N_O defect in amorphous InGaZnO4 with a low mass density of 5.53 g cm⁻³, where the host O had bonds of 1.98 Å to Zn and 2.15, 2.40 and 2.40 Å to In, Fermi level at the bottom of the conduction band, with respect to 1/2 N2 and 1/2 O2
functional: HISS
remark: a learned potential made the glass; not checked against measurements, and a related check on crystals missed; a single hole may be bound too weakly; one site in one model
E_f (q = 0): 4.71 eV

an adlayer of CH2CHCH2 on Mo(110), 1.12 nm² cell
functional: RPBE//rev-vdW-DF2
integral formation energy per adsorbate at 0.9 nm⁻², CH4(g)/H2(g) references: 2.42 eV
integral formation energy per adsorbate at 1.8 nm⁻², CH4(g)/H2(g) references: 2.46 eV
integral formation energy per adsorbate at 2.7 nm⁻², CH4(g)/H2(g) references: 2.48 eV
integral formation energy per adsorbate at 3.6 nm⁻², CH4(g)/H2(g) references: 2.64 eV
integral formation energy per adsorbate at 4.5 nm⁻², CH4(g)/H2(g) references: 3.10 eV
integral formation energy per adsorbate at 5.3 nm⁻², CH4(g)/H2(g) references: 3.66 eV

SiHBr3* → SiBr3* + H* on the Si-terminated Mo3Si(110) surface
functional: r2SCAN+rVV10//rev-vdW-DF2
remark: the same calculation in rev-vdW-DF2 missed its lab check; the barrier may be too low, as DFT didn't follow the whole path; it probably has a faster way to split
activation energy (Ea) relative to the adsorbed reactant state: 0.49 eV
apparent activation energy relative to the gas-phase reactant: -0.15 eV

ReGa3 (No. 136), r2SCAN-optimized geometry
functional: HSE
vF (Fermi-surface average): 2.72 ×10⁵ m/s

dissociative (e,2e) ionization of gas-phase HCNH to CH⁺ and neutral NH, parent molecule: iminomethyl radical
functional: B2GP-PLYP-D3(BJ)//ωB97X-D3(BJ)
remark: not checked against measurements
thermochemical threshold at 0 K: 17.74 eV

gaseous Al(C2H5)2(MeCp), 10 Pa in 100 Pa N2
functional: unimolecular rate theory on CCSD(T)//PBE0-D3(BJ)
remark: the same calculation in ωB97M-V missed its lab check on main-group rates
lg(k/s⁻¹) at 100 °C, total for one-step unimolecular decomposition: -10.2
lg(k/s⁻¹) at 200 °C, total for one-step unimolecular decomposition: -5.3
lg(k/s⁻¹) at 300 °C, total for one-step unimolecular decomposition: -2.1
lg(k/s⁻¹) at 400 °C, total for one-step unimolecular decomposition: 0.1
T at which k_uni,tot = 0.01 s⁻¹ (one-step decomposition): 305 °C

interstitial H in amorphous In-Zn oxide (In:Zn = 1:3), 153-atom sample no. 4
functional: HSE06 + transition-state theory with r2SCAN prefactors
remark: a learned potential made the glass; the activation energy is too high, to judge by measurements; the highest saddle's energy is only estimated
log10 of the defect diffusion coefficient in cm²/s for charge state +1 at 100 °C: -14.8
log10 of the defect diffusion coefficient in cm²/s for charge state +1 at 200 °C: -11.9
log10 of the defect diffusion coefficient in cm²/s for charge state +1 at 300 °C: -10.0
log10 of the defect diffusion coefficient in cm²/s for charge state +1 at 400 °C: -8.7

gallium-doped tetragonal Hf0.5Zr0.5O2 (space group P42/nmc) with Ga on 6.25% of its cation sites and compensating vacancies on 1.56% of its O sites, +1% biaxial strain relative to the polar phase's (111) plane, lowest-energy orientation for this phase, one Hf15Zr15Ga2O63 SQS cell
functional: r2SCAN+rVV10
remark: this method missed its lab check; the tetragonal cell is distorted, and is tetragonal only on average
tr(ε^S)/3 (static, relative): 35.7
out-of-plane static dielectric constant (constant strain, fourfold axis ~55° from the surface normal): 33.0
ε_min^S (static, smallest principal value): 19.3
intermediate principal static dielectric constant at constant strain: 41.2
largest principal static relative permittivity ε^S: 46.8

Al2O3 on Al0.25Ga0.75N(0001), Al atom (bonded to 2 O at 1.79 to 1.94 Å and 2 N at 1.87 to 1.89 Å; 2.0 Å from the defect's centre; 0.8 Å into the Al0.25Ga0.75N from the interface at the Ga face (0001) of Al0.25Ga0.75N) at an N vacancy (charge +3; 1.5 Å into the Al0.25Ga0.75N from the interface at the Ga face (0001) of Al0.25Ga0.75N) in a stack
functional: HSE06 ΔSCF
remark: atoms' shifts narrowly missed their lab check; one small model of the interface; the glass has partly ordered; includes a wider rearrangement of the stack; atoms move off their sites; the frozen core made Al's shifts 12% off in test molecules; not converged with the cell's size
EB(Al 2p) − ⟨EB⟩(Al 2p inside defect-free Al0.25Ga0.75N): 1.79 eV

wurtzite ZnO (P63mc), Sn on Zn's site, charge +1, spin 1/2, about C3v symmetry, nucleus: Zn with 4 O at 1.95 to 2.04 Å, 3.31 Å from the atom with the most spin, mean of 3 alike
functional: DD-PBE0 on HSE06 geometries
remark: probably depends on the cell's size
⁶⁷Zn quadrupolar coupling constant CQ: 14.7 MHz
atomic spin population (Voronoi partitioning): 0.010 electrons

Lu-doped wurtzite AlN with Lu on 8.33% of cation sites, (0001) film, in-plane biaxial strain +1%, a single quasi-random Al44Lu4N48 configuration
functional: r2SCAN+rVV10
effective coordination number (ECN) of Al: 4.0
average bond length of Al: 1.906 angstrom
effective coordination number (ECN) of Lu: 4.0
average bond length of Lu: 2.149 angstrom
effective coordination number (ECN) of N: 3.9
average bond length of N: 1.914 angstrom

gaseous Al(NCO), name: (isocyanato)aluminium
functional: r2SCAN-D4//ωB97X-D3(BJ)
remark: not checked against measurements; more diffuse functions might bind the anion more
EA_ad: 0.41 eV
vertical detachment energy (VDE) of the anion: 0.50 eV

amorphous oxide with a metal composition of In:Ga:Zn = 4:2:3, O atom (bonded to 1 In and 2 Ga; 3.24 Å from the defect) at interstitial H (charge -1; as H on metal; nearest metals Zn at 1.8 Å, In at 1.9 Å, Zn at 3.0 Å, Zn at 3.1 Å and In at 3.2 Å)
functional: r²SCAN
remark: not checked against measurements; a learned potential made the glass; usually not the lowest form at this charge; without the cell's charged background, about 0.2 eV higher per unit of positive charge; with the core hole its sign may differ
initial-state O 1s core-level binding energy shift relative to the O average in the defect-free film: -0.23 eV
O 1s binding energy shift in the initial-state approximation, relative to the same atom without the defect: -0.04 eV

Ru (ruthenium) (No. 194), unsupported Ø 0.64 nm nanowire with [0001] axial orientation, made, 10 atoms in one repeat length
functional: PBEsol on rescaled r2SCAN geometries
remark: not checked against measurements
energy per atom relative to the bulk crystal at 0 K: 2.040 eV/atom
excess energy per unit nominal surface area at 0 K: 3.88 J/m2

the aqueous cleavage of the Si-O bond of Si(OH)2F-OSiH3 (a cluster model of SiO2) by H2O2 (keeping its O-O bond), 3 further explicit waters, etchant at 1 mol/L, associative path
functional: r2SCAN-D4/SMD//B3LYP-D4
remark: this method missed its lab check; in ωB97M-V/SMD it lies below a neighboring minimum, so is no barrier from that side
activation free energy ΔG‡ from the isolated reactants to TS1 at 25 °C (H transfer with formation of the Si-O bond): 35.9 kJ/mol

third transition state in the aqueous cleavage of the Hf-N bond of Hf(OH)3-NH2 (a cluster model of the oxidised surface of a nitride of Hf) by HF2⁻, 3 further explicit waters, etchant at 1 mol/L, a path on which the metal first binds the new group; at this point: Hf-N breaks
functional: ωB97M-V/SMD//B3LYP-D4
Hf–N(leaving group) Wiberg bond index: 0.07
IAO charge on the central Hf atom: 1.82 e
net atomic charge of the leaving N from IAO population analysis: -0.84 e

gas-phase reaction VI4 + H2O → VI3(OH) + HI
functional: CCSD(T)//PBE0-D3(BJ)
remark: not checked against measurements; the program warned about an electronic state; the barrier from the reactants' complex may be much higher
enthalpy of activation, ΔH‡, at T = 298 K for a single step, with separated reactants as the zero of enthalpy: 48.5 kJ/mol

gas-phase dissociation Si(NHSiMe3)⁻ → Si⁻ + NHSiMe3
functional: ωB97M-V//ωB97X-D3(BJ)
remark: not checked against measurements; a ground state's spin is unsure
ΔE_diss(0 K): 3.58 eV

CaF2 (Fm-3m), B on F's site
functional: HSE
remark: this charge state isn't settled
closest boron–fluorine distance, charge state 0: 1.57 angstrom
B displacement from the ideal lattice site, charge state 0: 0.59 angstrom
closest boron–calcium distance, charge state -2: 2.33 angstrom
B displacement from the ideal lattice site, charge state -2: 0.46 angstrom
closest boron–calcium distance, charge state -4: 2.37 angstrom
B displacement from the ideal lattice site, charge state -4: 0.95 angstrom

InGaZnO4 (R3m) with Si on 4% of the In sites (4.9×10²⁰ cm⁻³), crystal with Ga and Zn in separate layers, periodic array of neutral dopants, at the undoped r2SCAN lattice
functional: r²SCAN
remark: not checked against measurements
average linear lattice strain if the cell were allowed to relax: -0.165 %
c-axis lattice strain upon cell relaxation: 0.027 %
lattice strain perpendicular to the c axis upon cell relaxation: -0.261 %
relative change in lattice parameter per unit dopant concentration: -3.36 Å³
calculated bandgap shift caused solely by the dopants' lattice strain: 0.014 eV

monoclinic ZrO2 (P21/c), vacancy of O, charge +1, spin 1/2, on the O site with 3 Zr at a mean 2.09 Å, about C1 symmetry, nucleus: Zr with 6 O at 2.05 to 2.17 Å, 4.15 Å from the atom with the most spin
functional: r2SCAN on HSE06 geometries
remark: hardly checked against measurements for such a metal; much of the isotropic part may be the PAW potential's error; the isotropic part is numerically unsure by about 3 MHz; the orbital term is left out, and may be large; the isotropic part lacks core polarization; in a test radical the isotropic part was over 25% off the all-electron value
a_iso(⁹¹Zr): -51.1 MHz

α-alumina, H interstitial paired with an Y-for-Al substitution, charge -1, C3 symmetry, local vibrational mode: the highest of 2, an asymmetric Al-H-Y stretch
functional: r²SCAN
remark: rough, as the stretch pulls hard on its neighbours
harmonic wavenumber ν̃: 2470 cm⁻¹
harmonic wavenumber with deuterium substituted for the hydrogen atom of the defect: 1758 cm⁻¹

β-gallium oxide (No. 12), oxygen divacancy, on O bonded to 3 Ga at 1.91 Å on average and O bonded to 3 Ga at 1.87 Å on average, magnetization 1 μB per cell at charge +1 and 0 μB per cell at charge 0, not the lowest-energy form at charge 0
functional: HSE
remark: one charge is never the lowest (negative U)
(+1/0) donor level above the valence band: 3.28 eV
(+1/0) donor level below the conduction band: 0.93 eV

hydroxylated (-111) face of monoclinic-phase HfO2 bearing 2.3 terminal and 2.3 bridging OH groups per square nanometer, surface O atom (bonded to H and 2 Hf; 0.3 Å below the adsorbate-free surface's top heavy atom) beside the adsorbed product of the step O-H* + Ru(EtCp)2 → O-Ru(EtCp)* + EtCpH, surface concentration Γ = 0.76 nm⁻²
functional: r2SCAN on r2SCAN+rVV10 geometries
remark: the product may have lower forms
Q_Bader of O (ground state): -1.31 e
final-state partial charge on O from Bader analysis, including the charge of the core hole: -0.81 e